When Ta(NtBu)(NEt2)3 adsorbed on W(110), with half a layer of O in threefold hollows (2×1) (molecular adsorption, coverage 0.59 nm⁻²) is calculated with vdW-DF2, the shortest bond from adsorbate N to surface W is 2.39 Å.